Within vdW-DF-cx, the (001) surface plane of InPdSr in Pnma (d$_{slab}$ = 12.7 Å) (remark: doubtful: it includes the strain energy of another functional's geometry) is found to have a γ$_{surf}$ of 1.1 J m-2.
The (100) surface plane of CuPtSc in I4mm (d$_{slab}$ = 5.0 Å) was studied in PET-OMat-S (machine-learned potential), where its γ$_{surf}$ equals 1.7 J m-2.
The (11$\bar{2}$0) surface plane of caesium tribromide in R$\bar{3}$m (d$_{slab}$ = 16.0 Å) was studied in WC (remark: doubtful: it includes the strain energy of another functional's geometry), where its γ$_{surf}$ equals 0.1 J m-2.
Within DFT (PBEsol), the (11$\bar{2}$0) surface plane of C$_2$Hf$_2$NTa in P3m1 (d$_{slab}$ = 8.0 Å) is found to have a γ$_{surf}$ of 3.4 J m-2.
Within HSE06 hybrid DFT, the (010) surface plane of Se$_3$V$_2$ in P2$_1$/m (d$_{slab}$ = 6.5 Å) (remark: doubtful: it includes the strain energy of another functional's geometry) is found to have a γ$_{surf}$ of 0.7 J m-2.
Within SevenNet-0 (machine-learned potential), the (100) surface of La3Ni2N3P2 in I4/mmm (5.7 Å film) is found to have a γ$_{surf}$ of 1.1 J m-2.
Within r2SCAN+D3(BJ)-ATM, the (010) surface plane of Cu$_2$SeSnTe$_3$Zn in Cm (d$_{slab}$ = 12.7 Å) is found to have a γ$_{surf}$ of 0.7 J m-2.
The (001) surface plane of rock-salt cerium monoxide (d$_{slab}$ = 9.8 Å) was studied in HSE03 (remark: doubtful: it includes the strain energy of another functional's geometry), where its γ$_{surf}$ equals 1.1 J m-2.
Within HSE06 hybrid DFT, the (100) surface plane of Cu$_2$Se$_3$Si in Cmc2$_1$ (d$_{slab}$ = 17.2 Å) is found to have a γ$_{surf}$ of 0.1 J m-2.
The (001) surface of MnAl2Ge in Cmcm (3.9 Å film) was studied in DFT (PBEsol), where its γ$_{surf}$ equals 1.8 J m-2.
Within HSEsol, the (11$\bar{2}$0) surface plane of ordered In$_{0.5}$Al$_{1.5}$NP in P3m1 (d$_{slab}$ = 3.5 Å) (remark: doubtful: it includes the strain energy of another functional's geometry) is found to have a γ$_{surf}$ of 0.3 J m-2.
The (101) surface plane of FeHf$_4$Si in P4/mcc (d$_{slab}$ = 4.1 Å) was studied in GAM (remark: doubtful: it includes the strain energy of another functional's geometry), where its γ$_{surf}$ equals 2.5 J m-2.